According to DFT-r2SCAN, a Sb-on-Pt substitution (SbPt) in Pt2CaO4 [P42/mmc] (1/8 substitution) has an a-axis lattice constant of 5.761 Å, a c lattice constant of 5.681 Å, a mean dopant-site bond length (CN = 4) of 1.989 Å and a relative change in volume per atom of 2.112 %.
According to r²SCAN+rVV10, a neutral O vacancy in H6Cu3NiO6Cl2 [R-3m] (36-atom cell, from the pure elements) (remark: doubtful: it includes the strain energy of another functional's geometry) has an E_form of 3.8 eV.
At the DFT-PBEsol level, a neutral Gd vacancy defect (VGd) (6-fold site) in Ga2Co3Gd [P6/mmm] (36-atom host supercell) shows a mean radial displacement of the defect's first coordination shell (positive outward) of -0.018 Å and a displacement d_max of the most displaced host atom of 0.030 Å.
According to r²SCAN+D3(BJ), a Zr-on-Ti substitution (ZrTi) in TiSrBaSe4 [P21/m] (1/4 substitution) has a substitution energy E_sub of -0.2 eV.